Computed values

compound & space group & theory & remark & magnetic moment per atom [μB/atom] \\
\hline
Y$_2$CBr$_2$ & P-3m1 & r²SCAN+D4 & - & 0.00 \\
W$_9$S$_{16}$ & Cmcm & r²SCAN+rVV10 & - & 0.00 \\
V$_{15}$OsB$_{16}$ & P-4m2 & r2SCAN & - & 0.00 \\
LiMg$_4$S$_4$Cl & I4/mmm & r²SCAN+rVV10 & - & 0.00 \\
MgAl$_2$SiC$_3$ & Pbca & r2SCAN & - & 0.00 \\
LaGd & P6$_3$/mmc & r2SCAN & - & 0.00 \\
Ca$_2$MgWO$_6$ & P2$_1$/c & HSE06 & - & 0.00 \\
CsZr$_{12}$Bi$_8$N$_8$ & R-3m & r2SCAN & - & 0.00 \\
Zr$_3$Ge$_2$C$_2$ & P-3m1 & r2SCAN & - & 0.00 \\
In3Ti8O4Te8 & P4/mmm & r2SCAN & - & 0.00 \\
BaZrSeS2 & P4/mbm & r²SCAN+rVV10 & - & 0.00 \\
TlAgSi₂O₆ & C2/c & r2SCAN & - & 0.00 \\
GdCuAuGe24Si32P5 & P1 & r2SCAN & the magnetic order is undecided & 0.11 \\
Hf2GeSb & Cmcm & r2SCAN & - & 0.00 \\
BaCoSi & P4/nmm & r2SCAN & - & 0.11 \\
Lu$_2$TlB$_3$ & P-3m1 & r²SCAN+rVV10 & - & 0.00 \\
Al$_2$Ta$_3$Si$_2$S$_{12}$ & P-62m & r2SCAN & the magnetic order is undecided & 0.11 \\
Ba$_4$Zn$_4$Ge$_{19}$ & I-42m & r2SCAN & - & 0.00 \\
Ti3Au2C2 & R-3m & PBEsol & - & 0.00 \\
LaZr$_2$Pt & P4$_2$/n & r2SCAN & - & 0.00 \\
GdAg12Cd11Ga12AsTe35 & Cm & r²SCAN+rVV10 & the magnetic order is undecided & 0.10 \\
WNiPt & Imm2 & r2SCAN & - & 0.00 \\
Ta$_4$FeSi$_3$ & I4/mcm & r2SCAN & - & 0.00 \\
Sc$_4$O$_4$(OH)$_2$Se & R-3m & vdW-DF-cx & - & 0.00 \\
Sc$_{17}$Ti$_4$Ta$_4$C$_{21}$ & P-1 & r2SCAN & the magnetic order is undecided & 0.07 \\
CsSc$_{18}$Te$_{21}$ & P-62m & r²SCAN+rVV10 & - & 0.00 \\
Zn$_3$In$_3$Al$_4$SnSbN$_{12}$ & P1 & r2SCAN & - & 0.00 \\
Cs4Li3MgAsTe3 & C2/m & HSE06+D3 & - & 0.00 \\
Al$_{13}$SbP$_{10}$S$_3$ & P3 & r²SCAN+rVV10 & - & 0.00 \\
CaAg$_2$GeS$_4$ & I-42m & r2SCAN & - & 0.00 \\
Na$_3$Zn$_4$InF$_{12}$ & Im-3 & r²SCAN+rVV10 & - & 0.00 \\
UOTe & P4/nmm & r2SCAN & - & 0.67 \\